Computed values

* Cu₃VSSe₃ [R3m]: GGA-PBEsol formation energy from the elements -0.51 eV atom⁻¹
* BeHg3S4 [I-42m], -1% biaxial strain in the (001) plane: PET-OMAD-S (machine-learned potential) (remark: without LO-TO splitting) highest-frequency Γ mode without LO–TO splitting 511 cm⁻¹
* chalcopyrite-type zinc silicon diphosphide, uniaxial strain ε = -0.8% along [100]: PET-OMat-S (machine-learned potential) mean κ_lat (T = 300 K) 25.80 W/mK, 300 K lattice thermal conductivity (LTC) transverse to the c axis 25.59 W/mK, κL,c(300 K) 26.22 W/mK, average lattice thermal conductivity of the isotopically pure crystal at 300 K 26.74 W/mK
* Ti₃Ir₂Si₃ [P6̄2m]: LDA+SOC D(E) averaged from about 0.2 eV below to about 0.2 eV above EF 0.721 states/eV per atom
* InGaAl₄N₃P₃ [Cm]: HSE06 calculated band gap Eg 1.06 eV
* Au₂HPS₄ [P1], fixed Ag₂HPS₄ cell: TASK calculated minimum direct band gap 2.005 eV
* MgTiRhTl [F-43m]: MS1 average volume per atom 16.9 A^3/atom
* RuIrCu [P4/nmm]: LDA D(E) averaged from about 0.2 eV below to about 0.2 eV above EF 0.738 states/eV per atom
* Ca₃ZnO [Pm3̄m]: SevenNet-0 (machine-learned potential) formation energy from the elements -1.34 eV atom⁻¹
* Mg₂HfZrAu₄ [P4/mmm], fixed Mg₂HfZrRh₄ cell: HSEsol+SOC calculated band gap Eg 0.00 eV
* Hf₃Mo₂Pd [P4/mmm], fixed Nb₃Mo₂Pd cell: GGA-PBEsol phonon-limited basal-plane resistivity at 300 K 17.85 micro-ohm cm, c-axis resistivity due to electron-phonon scattering at 300 K 26.55 micro-ohm cm, EPC constant λ 0.518, electron mean free path at 300 K 5.104 nm
* Ca2ScNbO6 [Fm-3m]: MACE-MPA-0 (machine-learned potential) formation energy from the elements -3.11 eV atom⁻¹